Computed values

formula	functional	conduction band discontinuity ΔEc (positive if higher in GaAs₀.₃₁₂₅Sb₀.₆₈₇₅) [eV]	valence band discontinuity ΔEv (positive if higher in In₀.₃₁₂₅Ga₀.₆₈₇₅As₀.₂₅Sb₀.₇₅) [eV]	calculated band gap of In₀.₃₁₂₅Ga₀.₆₈₇₅As₀.₂₅Sb₀.₇₅ [eV]	calculated band gap of GaAs₀.₃₁₂₅Sb₀.₆₈₇₅ [eV]
interface of In₀.₃₁₂₅Ga₀.₆₈₇₅As₀.₂₅Sb₀.₇₅ with GaAs₀.₃₁₂₅Sb₀.₆₈₇₅, strained to GaSb (001)	HSE06 with spin–orbit coupling	0.0184	-0.0308	0.313	0.300